{"compound": "orthorhombic manganese diselenide", "space_group": "Pnnm", "method": "r2SCAN+rVV10", "formation energy [eV/atom]": -0.60, "lab value": "MnSe2 (Pa-3): formation enthalpy -180.5 kJ/mol (single crystal, 298.15 K, recalculated from 630-760 K with estimated heat capacity, emf)"}
{"compound": "monoclinic dithallium trioxide", "space_group": "C2/m", "method": "r2SCAN", "formation energy [eV/atom]": -0.71, "lab value": "Tl2O3 (Ia-3): formation enthalpy -0.818 eV/atom (298.15 K)"}
{"compound": "ZrBr", "space_group": "P3m1", "method": "r2SCAN+rVV10", "formation energy [eV/atom]": -1.13}
{"compound": "tetragonal Ti2VH6", "space_group": "I4/mmm", "method": "r2SCAN", "formation energy [eV/atom]": -0.45}